DFT results

As2 Gd1 Ni2 in I4/mmm by r2SCAN meta-GGA => volumetric mass density 8.77 g/cm^3, cohesion energy 4.64 eV/atom, total density of states (TDOS) at E_F 0.34 per eV per atom